{"formula": "gas-phase reaction SiBr(OMe)3 → Si(OMe)3 + Br", "xc": "CCSD(T)//PBE0-D3(BJ)", "bond dissociation enthalpy (BDE) at 298 K [kJ mol⁻¹]": 432.0}
{"formula": "GaAs", "sg": "F-43m", "case": "interstitial He at the coherent twin boundary on (111), a rotation twin, charge 0", "xc": "r2SCAN (VASP)", "remark": "not checked against measurements", "segregation energy for the most stable site in the planar fault, with negative values meaning binding [eV]": -0.192}
{"formula": "gas-phase ion-pair formation e⁻ + SnH3(NEt2) → SnH2(NEt2)⁺ + H⁻ + e⁻", "xc": "r2SCAN-D4//ωB97X-D3(BJ)", "remark": "not checked against measurements", "E_th (thermochemical, 0 K) [eV]": 8.70}
{"formula": "amorphous SiO2 film surface with an areal OH density of 4.1/nm²", "case": "reaction [C11H19O2]* + Mo(CO)6 → [C11H19O2]Mo(CO)5* + CO at a full inhibitor layer of 2,2,6,6-tetramethyl-3,5-heptanedione (enol) (bound by Hthd + OH* → C11H19O2* + H2O; 1.4 per nm²), less one molecule per cell,, 1.45 nm² supercell", "xc": "HSE06-D3(BJ)//r2SCAN+rVV10", "remark": "not checked against measurements; from a constrained structure, not a true saddle; one patch of a glass that a learned potential made; the slab has a lower form", "transition-state energy referenced to the reactants at infinite separation [eV]": 1.98, "ΔE‡ (from the adsorbed state) [eV]": 2.90}
{"formula": "the reaction Pt(CH3)2(cod)(g) + 1/3 Si3H8(g) → PtSi(s) + 5 C2H2(g) + 16/3 H2(g)", "case": "cod: 1,5-cyclooctadiene", "xc": "RPBE//rev-vdW-DF2", "remark": "this method missed its lab check, putting depositions too far uphill", "electronic energy of reaction [eV]": 10.07, "free energy of reaction, ΔG_r, at 200 °C and a partial pressure of 1 bar for each gas [eV]": 2.56, "free energy of reaction, ΔG_r, at 300 °C and a partial pressure of 1 bar for each gas [eV]": 1.27, "free energy of reaction, ΔG_r, at 400 °C and a partial pressure of 1 bar for each gas [eV]": -0.04}
{"formula": "gaseous SiFBrI⁺", "case": "singlet, cation of: bromofluoroiodosilyl radical", "xc": "ωB97X-D3(BJ)", "harmonic vibrational frequency of mode 1 of 6 (ascending order) [cm^-1]": 111, "harmonic vibrational frequency of mode 2 of 6 (ascending order) [cm^-1]": 216, "harmonic vibrational frequency of mode 3 of 6 (ascending order) [cm^-1]": 235, "harmonic vibrational frequency of mode 4 of 6 (ascending order) [cm^-1]": 337, "harmonic vibrational frequency of mode 5 of 6 (ascending order) [cm^-1]": 628, "harmonic vibrational frequency of mode 6 of 6 (ascending order) [cm^-1]": 1028}
{"formula": "PdAsS", "sg": "P213, No. 198", "case": "crystal structure from r2SCAN", "xc": "r2SCAN + Boltzmann transport with a constant relaxation time", "remark": "this method missed its lab check on Hall coefficients for a constant mean free path; the mean Hall coefficient's sign depends on the scattering that is assumed", "ordinary R_H (295 K, B → 0) [×10⁻¹⁰ m³/C]": -4.28}
{"formula": "TaCl5 adsorbed on Ru(0001), with a full layer of H in fcc hollows", "case": "coverage 0.99 per nm², intact", "xc": "r2SCAN+rVV10", "remark": "not checked against measurements", "E_slab+ads − E_slab − E_ads,free [eV]": -0.59}
{"formula": "perovskite SrZrO3 with 4 Ca for Sr in 8 formula units", "case": "one quasi-random cell, stress-free, space group Pm", "xc": "r2SCAN+rVV10", "remark": "not checked against measurements", "VBM O fraction": 0.94, "Zr-projected weight of the conduction band edge": 0.85, "O-projected weight of the conduction band edge": 0.08, "Sr-projected weight of the conduction band edge": 0.05}
{"formula": "N_O in amorphous In-Ga oxide (In:Ga = 3:1)", "case": "in place of an O atom that had two Ga neighbors at 1.84 and 1.88 Å and one In neighbor at 2.18 Å", "xc": "HSE06", "remark": "a learned potential made the glass; not checked against measurements, and a related check on crystals missed; a single hole may be bound too weakly; one site in one model", "effective electron correlation energy (U) [eV]": -0.29}
{"formula": "F on O's site in amorphous InGaZnO4 of low density (5.53 g/cm³)", "case": "at an O site originally bonded to Zn at 2.07 Å, In at 2.09 Å, In at 2.15 Å, Zn at 2.17 Å, Fermi level at the conduction band minimum, against ½F2 and ½O2", "xc": "HISS", "remark": "a learned potential made the glass; not checked against measurements; one site in one model; includes a lasting rearrangement of the glass", "charged-state formation energy (q = -1) [eV]": 0.07}
{"formula": "B/P co-doped amorphous silica (3 B and 2 P per 14 Si, Si28B6P4O75 supercell)", "case": "one H2O molecule, TS structure at the bottleneck window of one cell, a ring made up of 7 Si, 1 B, 3 P and 11 O, centered 2.12 Å from the nearest atom of the guest-free glass, shortest contact r(H···O) = 1.80 Å", "xc": "r2SCAN+rVV10", "remark": "the glass is a bond-switching model", "rigid-host harmonic ω_max of the guest [cm^-1]": 3680, "2nd highest harmonic frequency of the guest (host atoms fixed) [cm^-1]": 3570, "harmonic wavenumber ν̃ of the 3rd highest guest mode in a rigid glass matrix [cm^-1]": 1630, "guest harm. vib. freq. (4th highest, glass fixed) [cm^-1]": 690, "guest harm. vib. freq. (5th highest, glass fixed) [cm^-1]": 540, "guest harm. vib. freq. (6th highest, glass fixed) [cm^-1]": 530}